A15 V3Sb (Pm-3n), substitutional arsenic on the antimony site (As_Sb), site fraction 1/8
functional: optB88-vdW
DOS near E_F (about ±0.4 eV): 0.877 states/eV per atom

Mo15Nb (Pm-3m), neutral molybdenum vacancy defect (Vac_Mo) (site 3 of 4), cell size N_atoms = 32
functional: r²SCAN+D3(BJ)-ATM
DOS near E_F (about ±0.4 eV): 0.583 states/eV per atom